Calculated properties

Compound  Space group  Functional  ΔH$_f$ [eV atom⁻¹]
ScCu4In  F-43m  PBEsol  -0.29
CuAu$_2$AsSe$_4$  I-42m  HSE06  -0.03